Simulation summary

Calculations on Mn2MgGeO6 in R3 with M06-SX yield a magnetization M of 0.20 Bohr magnetons per atom.
With DFT-PBEsol, we obtain for Ru3V in Pm-3m (at the lattice parameters of VCo3) a calculated bandgap of 0.00 eV.
With DFT-HSE06, we obtain for MoMnGaC in P-3m1 (remark: doubtful) a lowest zone-centre optic mode frequency (negative when imaginary) of 84.60 cm⁻¹.
With DFT-PBEsol, we obtain for Rb3SbF6 in R3 (-2% biaxial strain in the (0001) plane) a calculated bandgap of 4.23 eV.
With DFT-HSE06, we obtain for Co3Pd2Ge3 in P3m1 a calculated bandgap of 0.00 eV.
Calculations on ordered AlSe0.5S0.5 in P2_1/m with r2SCANh yield a calculated bandgap of 2.09 eV.
With PET-MAD-S 1.6 (machine-learned potential), we obtain for SnCd2Ag4GeS8 in Pm (at 3 GPa) a cell volume per atom of 22.5 Å³ per atom.
Calculations on ZnAg2O4 in I4_1/a with DFT-PBEsol yield a ΔEf of -0.40 eV atom⁻¹.
With PET-OMat-S (machine-learned potential), we obtain for IrReMoGe in F-43m a Voigt–Reuss–Hill shear modulus of 13.60 GPa, a Hill Young's modulus EH of 40.05 GPa, a C11 of 250.6 GPa, a C12 of 238.2 GPa, a C44 of 22.86 GPa and a Hill-averaged Poisson ratio of 0.472.
Calculations on AlFe7 in I4/mmm (+1.2% equibiaxial strain in (001)) with DFT (LDA) yield a magnetization M of 1.57 Bohr magnetons per atom.
Calculations on Pt3Se4Te2 in Cm (at 4.5 GPa) with r2SCAN+D3(BJ) yield a cell volume per atom of 20.4 Å³ per atom.
With DFT-PBEsol, we obtain for In6PBi2Sb3 in Cm (under uniaxial strain of +3% in the [001] direction) a cell volume per atom of 34.4 Å³ per atom.
With HISS, we obtain for C20H16Br2 in P-1 (-0.75% equibiaxial strain in (001)) (remark: doubtful) a directional harmonic mean hole mass ⟨1/mh*⟩⁻¹ of 5.851 m_0.
With HSE12s, we obtain for LuHOSe in P21/m a calculated bandgap of 3.20 eV.
With DFT-HSE06, we obtain for Li2Pb2STeF2 in P4mm a calculated bandgap of 1.58 eV.
With BEEF-vdW, we obtain for Mn3MoTe8 in R-3m a N(E) within ~0.4 eV of EF of 0.619 states/eV per atom, a near-EF spin polarization of 1.58 % and a maximum local spin moment of 3.092 μB.